* amorphous Ga-Zn oxide (Ga:Zn = 2:1), Zn atom (bonded to 4 O; 3.73 Å from the defect) at an O vacancy with one H 2.3 Å away (charge -1; as H on metal; the missing O was bonded to 2 Ga and 1 Zn; the metals nearest to the vacant site are Zn at 1.2 Å, Ga at 1.7 Å, Ga at 2.5 Å, Ga at 3.0 Å and Ga at 3.1 Å): DFT-r2SCAN (remark: not checked against measurements; a learned potential made the glass; metals trap two of the electrons; without the cell's charged background, about 0.2 eV higher per unit of positive charge; with the core hole its sign may differ) ΔE<sub>B</sub>(Zn 1s, initial state) with respect to the pristine-film Zn average 0.19 eV, change in the atom's initial-state Zn 1s binding energy on introducing the defect -0.07 eV
* non-crystalline In-Zn oxide of metal composition In:Zn = 1:2, Zn atom (bonded to 3 O; to 4 O without the defect; 1.64 Å from the defect) at an O vacancy (charge 0; the missing O was bonded to 1 In and 2 Zn; nearest metals Zn at 1.6 Å, Zn at 1.6 Å, In at 1.9 Å, Zn at 3.3 Å and Zn at 3.4 Å): DFT-r2SCAN (remark: not checked against measurements; a learned potential made the glass; with the core hole its sign may differ) ΔE<sub>B</sub>(Zn 1s, initial state) with respect to the pristine-film Zn average 1.02 eV, change in the atom's initial-state Zn 1s binding energy on introducing the defect 1.09 eV
* non-crystalline In-Zn oxide of metal composition In:Zn = 1:3, Zn atom (bonded to 4 O; 3.67 Å from the defect) at an O vacancy holding one H (charge +1; as H on metal; the missing O was bonded to 4 Zn; nearest metals Zn at 1.9 Å, Zn at 2.0 Å, Zn at 2.1 Å, Zn at 2.7 Å and Zn at 3.4 Å): DFT-r2SCAN (remark: not checked against measurements; a learned potential made the glass; without the cell's charged background, about 0.2 eV higher per unit of positive charge; with the core hole its sign may differ) ΔE<sub>B</sub>(Zn 1s, initial state) with respect to the pristine-film Zn average -0.27 eV, change in the atom's initial-state Zn 1s binding energy on introducing the defect 0.04 eV
* a-In–Ga–Zn–O with cation ratio In:Ga:Zn = 2:1:3, Zn atom (bonded to 5 O; 2.15 Å from the defect) at an O vacancy with two H 3.6 and 3.9 Å away (charge +2; as one H on metal and a hydroxyl; the missing O was bonded to 1 In and 3 Zn; the metals nearest to the vacant site are Zn at 1.7 Å, Zn at 2.2 Å, Zn at 2.2 Å, In at 2.5 Å and Zn at 3.0 Å): DFT-r2SCAN (remark: not checked against measurements; a learned potential made the glass; without the cell's charged background, about 0.2 eV higher per unit of positive charge; with the core hole its sign may differ) ΔE<sub>B</sub>(Zn 1s, initial state) with respect to the pristine-film Zn average 0.11 eV, change in the atom's initial-state Zn 1s binding energy on introducing the defect -0.10 eV
* a-In–Ga–Zn–O with cation ratio In:Ga:Zn = 1:3:6, Zn atom (bonded to 4 O; 2.98 Å from the defect) at an O vacancy (charge 0; the missing O was bonded to 1 Ga and 3 Zn; nearest metals Ga at 1.6 Å, Zn at 1.7 Å, Zn at 1.8 Å, Zn at 2.7 Å and Zn at 3.0 Å): DFT-r2SCAN (remark: not checked against measurements; a learned potential made the glass; with the core hole its sign may differ) ΔE<sub>B</sub>(Zn 1s, initial state) with respect to the pristine-film Zn average -0.35 eV, change in the atom's initial-state Zn 1s binding energy on introducing the defect -0.05 eV
* non-crystalline Ga-Zn oxide of metal composition Ga:Zn = 1:5, Zn atom (bonded to 4 O; 3.19 Å from the defect) at an O vacancy (charge +2; the missing O was bonded to 1 Ga and 3 Zn; nearest metals Zn at 1.8 Å, Zn at 2.1 Å, Zn at 2.3 Å, Ga at 2.5 Å and Zn at 3.2 Å): DFT-r2SCAN (remark: not checked against measurements; a learned potential made the glass; without the cell's charged background, about 0.2 eV higher per unit of positive charge; with the core hole its sign may differ) ΔE<sub>B</sub>(Zn 1s, initial state) with respect to the pristine-film Zn average 0.55 eV, change in the atom's initial-state Zn 1s binding energy on introducing the defect 0.13 eV
* non-crystalline In-Zn oxide of metal composition In:Zn = 1:5, Zn atom (bonded to 4 O; 2.54 Å from the defect) at interstitial H (charge +1; as a hydroxyl; nearest metals Zn at 2.4 Å, Zn at 2.5 Å, Zn at 2.5 Å, Zn at 2.6 Å and In at 2.7 Å): DFT-r2SCAN (remark: not checked against measurements; a learned potential made the glass; without the cell's charged background, about 0.2 eV higher per unit of positive charge; with the core hole its sign may differ) ΔE<sub>B</sub>(Zn 1s, initial state) with respect to the pristine-film Zn average -0.25 eV, change in the atom's initial-state Zn 1s binding energy on introducing the defect -0.14 eV
* amorphous InGaZnO<sub>4</sub>, Zn atom (bonded to 4 O and 1 H; to 4 O without the defect; 2.00 Å from the defect) at an O vacancy with one H 2.2 Å away (charge -1; as H on metal; the missing O was bonded to 1 Ga and 2 Zn; the metals nearest to the vacant site are Zn at 1.6 Å, Ga at 1.7 Å, Zn at 1.7 Å, Zn at 2.7 Å and Zn at 3.3 Å): DFT-r2SCAN (remark: not checked against measurements; a learned potential made the glass; it may ionize in a larger cell; metals trap two of the electrons, and in HSE06 such forms are almost never as stable as charge +1; without the cell's charged background, about 0.2 eV higher per unit of positive charge; with the core hole its sign may differ) ΔE<sub>B</sub>(Zn 1s, initial state) with respect to the pristine-film Zn average 0.33 eV, change in the atom's initial-state Zn 1s binding energy on introducing the defect 0.07 eV
* amorphous Ga-Zn oxide (Ga:Zn = 1:2), Zn atom (bonded to 3 O; to 4 O without the defect; 2.18 Å from the defect) at an O vacancy (charge 0; the missing O was bonded to 1 Ga and 3 Zn; nearest metals Zn at 1.5 Å, Ga at 1.7 Å, Zn at 2.2 Å, Zn at 2.2 Å and Zn at 3.3 Å): DFT-r2SCAN (remark: not checked against measurements; a learned potential made the glass; with the core hole its sign may differ) ΔE<sub>B</sub>(Zn 1s, initial state) with respect to the pristine-film Zn average 0.37 eV, change in the atom's initial-state Zn 1s binding energy on introducing the defect 0.68 eV